C14H12CdN8S2 (C2/c) | r2SCAN+rVV10 | mean Bader basin volume (Cd): 15.3 Å³ | mean Bader basin volume (C): 9.7 Å³ | mean Bader basin volume (N): 15.6 Å³ | mean Bader basin volume (H): 6.2 Å³ | mean Bader basin volume (S): 29.6 Å³
NbV2Pd8 (C2/m) | DFT (r2SCAN) | mean Bader basin volume (Nb): 12.7 Å³ | mean Bader basin volume (V): 10.4 Å³ | mean Bader basin volume (Pd): 16.3 Å³
La2AgZn4Si3 (P-4m2) | DFT (r2SCAN) | mean Bader basin volume (La): 22.1 Å³ | mean Bader basin volume (Ag): 20.4 Å³ | mean Bader basin volume (Zn): 15.3 Å³ | mean Bader basin volume (Si): 21.2 Å³
Rb2CuRhF6 (Fm-3m) | DFT (r2SCAN) | mean Bader basin volume (Rb): 22.0 Å³ | mean Bader basin volume (Cu): 10.1 Å³ | mean Bader basin volume (Rh): 12.5 Å³ | mean Bader basin volume (F): 12.8 Å³
HoCuAl (P-62m) | DFT (r2SCAN) | mean Bader basin volume (Ho): 16.8 Å³ | mean Bader basin volume (Cu): 22.9 Å³ | mean Bader basin volume (Al): 16.0 Å³
Sr3Pr2UP6 (C2/m) | r2SCAN+rVV10 | mean Bader basin volume (Sr): 19.5 Å³ | mean Bader basin volume (Pr): 20.8 Å³ | mean Bader basin volume (U): 19.6 Å³ | mean Bader basin volume (P): 33.2 Å³
LaIr2In7 (I4/mmm) | DFT (r2SCAN) | mean Bader basin volume (La): 22.9 Å³ | mean Bader basin volume (Ir): 25.6 Å³ | mean Bader basin volume (In): 23.0 Å³
CoAgAl2 (P4/mmm) | DFT (r2SCAN) | mean Bader basin volume (Co): 20.1 Å³ | mean Bader basin volume (Ag): 20.1 Å³ | mean Bader basin volume (Al): 7.5 Å³
SrPd5As3 (Cmcm) | DFT (r2SCAN) | mean Bader basin volume (Sr): 19.9 Å³ | mean Bader basin volume (Pd): 18.0 Å³ | mean Bader basin volume (As): 18.9 Å³
Li2O2 (R3m) | DFT (r2SCAN) | mean Bader basin volume (Li): 2.8 Å³ | mean Bader basin volume (O): 13.4 Å³
SrCu4Al4 (I4/m) | DFT (r2SCAN) | mean Bader basin volume (Sr): 21.3 Å³ | mean Bader basin volume (Cu): 24.4 Å³ | mean Bader basin volume (Al): 10.1 Å³
KSnVCl6 (P312) | r2SCAN+U+rVV10 | mean Bader basin volume (K): 21.6 Å³ | mean Bader basin volume (Sn): 22.2 Å³ | mean Bader basin volume (V): 9.5 Å³ | mean Bader basin volume (Cl): 32.9 Å³
Pt3In2Sn2 (C2/m) | DFT (r2SCAN) | mean Bader basin volume (Pt): 22.0 Å³ | mean Bader basin volume (In): 18.7 Å³ | mean Bader basin volume (Sn): 20.9 Å³
AsTeSe2 (P1) | r2SCAN+rVV10 | mean Bader basin volume (As): 24.2 Å³ | mean Bader basin volume (Te): 37.9 Å³ | mean Bader basin volume (Se): 32.6 Å³
YbRhCu (Imma) | DFT (r2SCAN) | mean Bader basin volume (Yb): 15.1 Å³ | mean Bader basin volume (Rh): 20.1 Å³ | mean Bader basin volume (Cu): 14.5 Å³
Pd5PtZn4 (P4/mmm) | DFT (r2SCAN) | mean Bader basin volume (Pd): 16.0 Å³ | mean Bader basin volume (Pt): 17.3 Å³ | mean Bader basin volume (Zn): 11.0 Å³